DFT results

Y replacing Hf in a stack of amorphous HfO$_2$ and amorphous SiO$_2$ between TiN(001) electrodes, O excess 1.7 nm⁻², 2.6 Å from the outer electrode plane, interface 1 (a-HfO$_2$), nearest neighbours 1 N + 6 O, 8.6×10¹³ per cm²
functional: LAK
remark: one site in one model
electron transfer to the electrode from the defect (QTAIM/Bader), number of electrons: -0.51
Bader charge on Y: 2.21 e